Calculated properties

Q: What does MACE-MPA-0 (machine-learned potential) give for 21R-SiC (R3m) (+0.5% uniaxial strain along [0001])?
A: The E(ε) − E(0) is 0.425 meV atom⁻¹ and the longitudinal stress in uniaxial tension (+) or compression (−) is 2.571 GPa.

Task: estimate the GFN1-xTB (tight binding) result for GeSi4 (R-3m, #166) (-1.5% biaxial strain in the (0001) plane, other dimensions held).
Answer: E(ε) − E(0) 6.646 meV atom⁻¹ and mean in-plane normal stress in the tension-positive convention -3.307 GPa